compound & space group & case & functional & result \\
\hline
Ni$_{2}$HfGeO$_{6}$ & R3 & - & r²SCAN+U & Curie point 23 K; T$_{ord}$ (mean field) 37 K; Curie-Weiss temperature θ$_{CW}$ -38 K; energy width of the spin-wave spectrum 9.8 meV \\
C$_{4}$H$_{10}$N$_{4}$S$_{2}$ & P2$_{1}$/c & - & r²SCAN+rVV10 & minimum H–N interatomic distance 1.03 Å; minimum C–H interatomic distance 1.09 Å; minimum C–N interatomic distance 1.18 Å; minimum C–S interatomic distance 1.62 Å \\
La$_{2}$RuAgC & P4/mmm & 99Ru Mössbauer spectrum & DFT-r2SCAN & Ru isomer shift δ (vs. Ru metal) 0.04 mm/s; e²qQ for Ru -2.27 mm/s; Ru-site V$_{zz}$ -29.3 ×10²¹ V/m²; asymmetry parameter η of the Ru EFG tensor 0.00 \\
Y$_{4}$GeTeS$_{2}$ & P2/m & - & DFT-r2SCAN & incompressibility 78 GPa \\
La$_{4}$Zn$_{3}$O$_{9}$ & Pnma & - & DFT-HSE06 & calculated minimum direct energy gap 3.43 eV; calculated SOC-corrected band gap 3.43 eV \\
Sc$_{11}$Nb$_{3}$O$_{24}$ & P1 & - & GW (G₀W₀@r²SCAN) & calculated band gap E$_{g}$ 5.2 eV \\
Na$_{3}$Sr$_{2}$PaS$_{6}$ & C2/m & - & r²SCAN+rVV10 & E$_{form}$ -2.0 eV atom⁻¹ \\
Ba$_{2}$UOsO$_{8}$ & P$\bar{1}$ & - & r²SCAN shifted to the HSE06 gap & refractive index n (λ → ∞) 2.07; ε$_{inf}$ 4.29; index of refraction at 589 nm 2.17; static electronic birefringence 0.310; birefringence at 589 nm 0.410; direct absorption edge (α = 1 μm⁻¹) 2.01 eV \\
La$_{2}$ScRh$_{4}$Sb$_{3}$ & P$\bar{4}$m2 & - & DFT-r2SCAN & incompressibility 117 GPa \\
Ti$_{2}$CoIrSb$_{2}$ & Pm & - & DFT-r2SCAN & electron effective mass for density of states calculations 3.1 m_0; N$_{C}$ (300 K) 1.4e+20 per cm³; energy of the next conduction band above the lowest one 0.10 eV; effective hole mass 1.5 m_0; valence-band density-of-states effective mass 2.2 m_0; effective DOS N$_{v}$ (T = 300 K) 8.4e+19 per cm³ \\
Ba4Si23 & Pm-3n & - & DFT-r2SCAN & Fermi-level DOS projected onto Ba 5d orbitals (per eV per Ba atom) 1.03; Fermi-level DOS projected onto Si 3p orbitals (per eV per Si atom) 0.36 \\
LaAu$_{3}$ & Fm$\bar{3}$m & - & DFT-r2SCAN & imaginary dielectric function ε$_{2}$ (interband only) at 0.5 eV 58; imaginary dielectric function ε$_{2}$ (interband only) at 0.75 eV 37; imaginary dielectric function ε$_{2}$ (interband only) at 1 eV 30; imaginary dielectric function ε$_{2}$ (interband only) at 1.25 eV 38; imaginary dielectric function ε$_{2}$ (interband only) at 1.5 eV 40; imaginary dielectric function ε$_{2}$ (interband only) at 2 eV 14 \\
MgTaCo$_{2}$ & Fm$\bar{3}$m & - & DFT-r2SCAN & reflectivity (450 nm) 55 %; reflectivity (550 nm) 53 %; reflectivity (633 nm) 51 %; reflectivity (650 nm) 51 % \\
CrPd$_{2}$Si$_{3}$ & Pmc2$_{1}$ & - & DFT-r2SCAN & d(log moment)/d(log volume) 4.52; K 177 GPa \\
CaCo$_{5}$Zn$_{7}$ & Imm2 & - & DFT-r2SCAN & Ca-site V$_{zz}$ 1.96 ×10²¹ V/m²; asymmetry parameter η of the Ca EFG tensor 0.26; magnitude of C$_{Q}$(Ca) 1.93 MHz; highest Ca NQR frequency 0.411 MHz \\
RuAg2BaCl8 & P-1, triclinic & - & r²SCAN+rVV10 & E_above_hull 47 meV per atom; crystal binding energy relative to isolated atoms 3.42 eV atom⁻¹; density 4.26 g cm⁻³ \\